With r²SCAN, we obtain for gallium at the silicon position in β-Si3N4 (charge -1) a mean QTAIM charge q(N) of 4 atoms 1.9 Å from the centre of the defect of -2.16 e, a mean QTAIM charge q(Si) of 2 atoms 2.9 Å from the centre of the defect of 3.11 e, a mean QTAIM charge q(Si) of 2 atoms 3.0 Å from the centre of the defect of 3.11 e, a mean QTAIM charge q(Si) of 4 atoms 3.1 Å from the centre of the defect of 3.11 e, a net Bader charge of one nitrogen atom located 3.1 Å from the centre of the defect of -2.33 e and a net Bader charge of one nitrogen atom located 3.3 Å from the centre of the defect of -2.33 e.